First-principles data

InB2N3 in P63/m, at 3 GPa by r2SCAN => calculated electronic band gap 2.10 eV
cadmium(II) sulfide in P3m1, no. 156 by HSE06 => calculated electronic band gap 2.16 eV; vs experimental value: CdS (greenockite, P63mc): band gap = 2.4 eV
Ru2NiAl in Fm-3m, -1% biaxial strain in the (001) plane by PBEsol => calculated electronic band gap 0.00 eV
C$_{12}$H$_{4}$I$_{4}$Se$_{2}$S$_{4}$ in P-1, no. 2, pressurized to 6 GPa by HSE06 => calculated electronic band gap 0.22 eV
Sr2CdBi2 in Cmc21 by HSE06 => calculated electronic band gap 0.47 eV
Al5 Ni1 Ta1 Ti1 in P2, no. 3 by HSE06 => calculated electronic band gap 0.00 eV
ordered NaInAs$_{0.75}$P$_{0.25}$ in P1, no. 1 by PBEsol => calculated electronic band gap 0.24 eV
ordered Ga$_{0.6}$Al$_{0.4}$P$_{0.4}$Sb$_{0.6}$ in I-4m2, no. 119, +4.5% shear, axes [110] and [001] by B1WC => calculated electronic band gap 0.89 eV